Simulation summary

PBEsol + Boltzmann transport with a constant relaxation time run on D022 HfAl3, r2SCAN structure (remark: the same calculation in r2SCAN missed its lab check on Hall coefficients for a constant mean free path; a component's sign depends on the scattering that is assumed) finished: ordinary Hall coefficient R_0 at 295 K in a weak field parallel to a (negative for electron-like carriers) = -0.441 ×10⁻¹⁰ m³/C, initial slope dρ_H/dB of the ordinary Hall resistivity at 295 K for B ∥ c (negative if electron-like) = 1.01 ×10⁻¹⁰ m³/C, orientationally averaged weak-field ordinary Hall coefficient at 295 K = 0.043 ×10⁻¹⁰ m³/C
HSE06 + Boltzmann transport with a constant relaxation time run on ZnHf2 [No. 139], r2SCAN structure (remark: the same calculation in r2SCAN missed its lab check on Hall coefficients for a constant mean free path) finished: ordinary Hall coefficient R_0 at 295 K in a weak field parallel to a (negative for electron-like carriers) = -2.92 ×10⁻¹⁰ m³/C, initial slope dρ_H/dB of the ordinary Hall resistivity at 295 K for B ∥ c (negative if electron-like) = -1.86 ×10⁻¹⁰ m³/C, orientationally averaged weak-field ordinary Hall coefficient at 295 K = -2.57 ×10⁻¹⁰ m³/C
LAK + Boltzmann transport with a constant relaxation time run on Y5Ge3C [No. 193], r2SCAN structure (remark: the same calculation in r2SCAN missed its lab check on Hall coefficients for a constant mean free path; so anisotropic that a polycrystal's value can lie far from the mean) finished: ordinary Hall coefficient R_0 at 295 K in a weak field parallel to a (negative for electron-like carriers) = 7.90 ×10⁻¹⁰ m³/C, initial slope dρ_H/dB of the ordinary Hall resistivity at 295 K for B ∥ c (negative if electron-like) = -51.1 ×10⁻¹⁰ m³/C, orientationally averaged weak-field ordinary Hall coefficient at 295 K = -11.8 ×10⁻¹⁰ m³/C
PBEsol + Boltzmann transport with a constant relaxation time run on Ga7Rb [No. 166], r2SCAN structure (remark: the same calculation in r2SCAN missed its lab check on Hall coefficients for a constant mean free path; a component's sign depends on the scattering that is assumed; so anisotropic that a polycrystal's value can lie far from the mean) finished: ordinary Hall coefficient R_0 at 295 K in a weak field parallel to a (negative for electron-like carriers) = -32.1 ×10⁻¹⁰ m³/C, initial slope dρ_H/dB of the ordinary Hall resistivity at 295 K for B ∥ c (negative if electron-like) = 13.2 ×10⁻¹⁰ m³/C, orientationally averaged weak-field ordinary Hall coefficient at 295 K = -17.0 ×10⁻¹⁰ m³/C